Computed values

PtAl2 (platinum dialuminide) [Fm-3m, no. 225], Cl interstitial migration, at the energy maximum along the 3D migration pathway, 2 Al and 2 Pt around Cl, host Al pushed off regular sites | r2SCAN meta-GGA | closest Cl-Al contact 2.26 Å | closest Cl-Pt contact 2.52 Å | distance from Cl to the nearest ideal Al lattice site (vacant) 1.63 Å | chlorine hopping distance 1.45 Å
Al3Sc [Pm-3m], Cl migration by the interstitial mechanism, at the highest saddle for diffusion in three dimensions, Cl next to 3 Al and 2 Sc, host Al displaced off the lattice sites | r2SCAN meta-GGA | closest Cl-Al contact 2.14 Å | closest Cl-Sc contact 2.40 Å | distance from Cl to the nearest ideal Al lattice site (vacant) 1.40 Å | chlorine hopping distance 2.05 Å
Cl substituting for Ni at the Σ9 (221)[1-10] symmetric tilt grain boundary in CsCl-type NiAl, 1.35 solute atoms per nm² | r2SCAN meta-GGA (remark: a lower structure may exist) | smallest distance between an chlorine atom and any aluminum atom 2.18 Å | smallest distance between an chlorine atom and any nickel atom 2.28 Å | change in grain boundary normal expansion with respect to the clean boundary 0.11 Å
TiAl3 (titanium trialuminide) [I4/mmm, no. 139], Cl interstitial migration, at the highest saddle for diffusion within the (001) plane, Cl next to 5 Al and 2 Ti, host Al displaced off the lattice sites | r2SCAN meta-GGA | closest Cl-Al contact 2.15 Å | closest Cl-Ti contact 2.44 Å | distance from Cl to the nearest ideal Al lattice site (vacant) 1.45 Å | chlorine hopping distance 1.69 Å
AuAl2 (purple plague) [Fm-3m, no. 225], bound Cl–vacancy pair, with the vacancy on the Au site,, Cl adjacent to 8 Al | r2SCAN meta-GGA | closest Cl-Al contact 2.65 Å | distance from Cl to the nearest ideal Au lattice site (vacant) 0.30 Å
Cl at an asymmetric GB (Σ75, 52.2°, (3 -4 0)/(2 -11 10)) in RuAl (CsCl prototype), lowest-energy solute arrangement identified, 3.0 per nm² | r2SCAN meta-GGA (remark: the solute changed the boundary's structure; a lower structure may exist) | smallest distance between an chlorine atom and any aluminum atom 2.25 Å | average Bader charge of the chlorine solutes -0.85 e | mean Voronoi volume of the chlorine solutes 19.2 Å3
Cl substituting for Al at the (211) twin boundary in θ-CuAl2, 1.36 solute atoms/nm² | r2SCAN meta-GGA (remark: may include another fault beside the boundary) | smallest distance between an chlorine atom and any aluminum atom 2.34 Å | Bader charge on the chlorine solute -1.05 e | change in grain boundary normal expansion with respect to the clean boundary 0.12 Å